DFT results

crystal, method, remark, reaction threshold energy from thermochemistry at 0 K [eV]
the gas-phase dissociative electron attachment e⁻ + SiHFCl → SiHCl⁻ + F, ωB97M-V//ωB97X-D3(BJ), not checked against measurements, 3.93